Calculations on Sr₃Au₉In₂ (space group Immm) with r²SCAN yield a worst-axis resistivity scaling figure of merit ρ0 × λ of 27.4 ×10⁻¹⁶ Ω m².

With r²SCAN, we obtain for Ba₃SrAg (space group Cm) a worst-axis resistivity scaling figure of merit ρ0 × λ of 86.7 ×10⁻¹⁶ Ω m² and a spin polarization of the current of 12 %.

With r²SCAN, we obtain for Ta5VRh2 (space group P-4m2) a worst-axis resistivity scaling figure of merit ρ0 × λ of 17.9 ×10⁻¹⁶ Ω m².

With r²SCAN, we obtain for HfZrV₂As₂ (space group I4mm) a worst-axis resistivity scaling figure of merit ρ0 × λ of 22.4 ×10⁻¹⁶ Ω m².

With r²SCAN, we obtain for La₃Pt₂B₂N₃ (space group I4/mmm) a worst-axis resistivity scaling figure of merit ρ0 × λ of 43.7 ×10⁻¹⁶ Ω m².

Calculations on Sr₂Zn₂In₃ (space group Cmcm) with r²SCAN yield a worst-axis resistivity scaling figure of merit ρ0 × λ of 30.5 ×10⁻¹⁶ Ω m².

With r²SCAN, we obtain for LaIrC₂ (space group Cc) a worst-axis resistivity scaling figure of merit ρ0 × λ of 239 ×10⁻¹⁶ Ω m².

Calculations on GdPdIn (space group P-62m) with r²SCAN yield a worst-axis resistivity scaling figure of merit ρ0 × λ of 25.6 ×10⁻¹⁶ Ω m² and a spin polarization of the current of -4 %.

Calculations on Zr₅Se₈ (space group Cm) with r2SCAN+rVV10 yield a worst-axis resistivity scaling figure of merit ρ0 × λ of 968 ×10⁻¹⁶ Ω m².

With r²SCAN, we obtain for Li₂Mg₂RuPdSn₂ (space group P4̄m2) a worst-axis resistivity scaling figure of merit ρ0 × λ of 15.4 ×10⁻¹⁶ Ω m².

Calculations on YbHf2Ir3 (space group P4/mmm) with r²SCAN yield a worst-axis resistivity scaling figure of merit ρ0 × λ of 36.0 ×10⁻¹⁶ Ω m².

With r²SCAN, we obtain for Mg2Pd3 (space group C2/m) a worst-axis resistivity scaling figure of merit ρ0 × λ of 18.7 ×10⁻¹⁶ Ω m².

Calculations on HfNbMn (space group Imma) with r²SCAN yield a worst-axis resistivity scaling figure of merit ρ0 × λ of 33.9 ×10⁻¹⁶ Ω m².

Calculations on La2Ir4ZnAs3 (space group P-4m2) with r²SCAN yield a worst-axis resistivity scaling figure of merit ρ0 × λ of 45.5 ×10⁻¹⁶ Ω m².

With r²SCAN, we obtain for LaRhPtIn (space group P-3m1) a worst-axis resistivity scaling figure of merit ρ0 × λ of 22.4 ×10⁻¹⁶ Ω m².

Calculations on VGe₂ (space group I4/mcm) with r²SCAN yield a worst-axis resistivity scaling figure of merit ρ0 × λ of 18.3 ×10⁻¹⁶ Ω m².

With r²SCAN, we obtain for Mg₄Cu₅Zn (space group P4/mmm) a worst-axis resistivity scaling figure of merit ρ0 × λ of 10.9 ×10⁻¹⁶ Ω m².

With r²SCAN, we obtain for Ni₂RhPt₈ (space group C2/m) a worst-axis resistivity scaling figure of merit ρ0 × λ of 11.9 ×10⁻¹⁶ Ω m² and a spin polarization of the current of 2 %.

Calculations on Ti₂CoNi (space group Amm2) with r²SCAN yield a worst-axis resistivity scaling figure of merit ρ0 × λ of 15.6 ×10⁻¹⁶ Ω m².

Calculations on TiNb₂B₂ (space group P4/mbm) with r²SCAN yield a worst-axis resistivity scaling figure of merit ρ0 × λ of 11.3 ×10⁻¹⁶ Ω m².

Calculations on Ba₂Pt₄Ga₃Bi (space group P4̄m2) with r²SCAN yield a worst-axis resistivity scaling figure of merit ρ0 × λ of 67.6 ×10⁻¹⁶ Ω m².

Calculations on URh₆Si₄ (space group P6̄m2) with r²SCAN yield a worst-axis resistivity scaling figure of merit ρ0 × λ of 25.4 ×10⁻¹⁶ Ω m² and a spin polarization of the current of -25 %.

Calculations on Sc₄Ru₃Ga (space group R3̄m) with r²SCAN yield a worst-axis resistivity scaling figure of merit ρ0 × λ of 15.8 ×10⁻¹⁶ Ω m².

With r²SCAN, we obtain for Y₂Ni₄Ge₃Sb (space group P4̄m2) a worst-axis resistivity scaling figure of merit ρ0 × λ of 17.0 ×10⁻¹⁶ Ω m².